tetragonal Zn5Fe4 [I4/mmm] was studied in r2SCAN, where its G equals 50 GPa and its Young's modulus of elasticity equals 132 GPa.